Computed values

With HSE06, we obtain for cubic NbW2Mo(110) (F-43m) (11.2 Å thick film) (remark: doubtful: it includes the strain energy of another functional's geometry) a surface energy σ of 3.36 J/m2.
Calculations on Re_W in tetragonal Ta3W2 (I4/mmm) (substituted fraction x = 1/10) with TM yield an electronic density of states near the Fermi level (within about 0.4 eV) of 0.873 states/eV per atom.
Calculations on P substituting for N (site 2 of 4) in YScN2 (P2/m) (1 in 12) with r2SCAN yield a cell length a of 5.877 angstrom, a b of 3.369 angstrom, a cell parameter along the c axis of 8.289 angstrom, an average distance from the impurity site to the 6 nearest atoms of 2.518 angstrom and a ΔV/V (per-atom volumes) of 4.808 %.
Calculations on Y2TeSe (P63/mmc) with HSE06 yield a calculated bandgap of 0.00 eV.
Calculations on Ca_Pt in fluorite-type PtSn2 (substituted fraction x = 1/8) with PBEsol (remark: doubtful) yield a substitution energy of 2.40 eV.
Calculations on trigonal BaFeO6I(11-20) (P312) (5.2 Å thick film) with r2SCAN (remark: not the ground state) yield an average nearest-neighbor distance of 1.872 angstrom, a slab thickness between the outermost nuclei of 4.332 angstrom and a shortest interatomic contact of 1.656 angstrom.
Calculations on tetragonal MnFe3N4 (I-42m) with PBEsol+DMFT yield a max. long-lived d moment (PM state) of 0.895 μB and a maximum equal-time d-shell moment of 2.128 μB.
With r2SCAN+SOC, we obtain for the (10-10) surface of Y2Rh3Si (P63/mmc) (14.2 Å film) a calculated bandgap of 0.00 eV.